First-principles data

HSE06+D3 predicts that In(OH)3 in No. 148 has a computed least direct gap of 4.88 eV. When In(OH)3 (Im-3) is measured, the band gap is 5.15 eV.

AM05 gives B2 NiAl in No. 221 a bulk modulus of 175 GPa. When it is measured, the bulk modulus is 166 GPa.

r²SCAN gives KEuGeS4 in P21 a formation energy of -1.30 eV per atom.

rev-vdW-DF2 gives AlSb a TO phonon at Γ of 307 cm⁻¹. In experiments on it, the zone-centre TO phonon is 318.7 cm⁻¹ (cubic, 298 K, Raman scattering).